{"compound": "W₄MoC₄", "space_group": "I4/m, tetragonal", "system": "fixed Ta₄MoC₄ cell", "method": "PET-MAD-S 1.6 (machine-learned potential)", "remark": "without LO-TO splitting", "maximum zone-center phonon frequency (no LO-TO splitting) [cm^-1]": 650}
{"compound": "La2Cu", "space_group": "R-3m", "method": "DFT (PBEsol)", "frequency of the lowest Γ-point optical mode (negative values denote imaginary frequencies) [cm^-1]": 49.95}